Within rVV10, ordered ReS0.5Se0.5Te (R3m, #160) is found to have a ΔHf of 0.07 eV atom⁻¹. GePb8C3 (P3m1, #156) was studied in PET-OMAD-S (machine-learned potential), where its ΔHf equals 0.85 eV atom⁻¹. Within DFT (LDA), Nb2WReSe8 (Pmm2, #25) (remark: doubtful: it includes the strain energy of another functional's geometry) is found to have a ΔHf of -0.62 eV atom⁻¹. Within DFT-r2SCAN, ordered Cd0.125Zn0.875S0.625Se0.375 (P3m1, #156) is found to have a ΔHf of -0.89 eV atom⁻¹.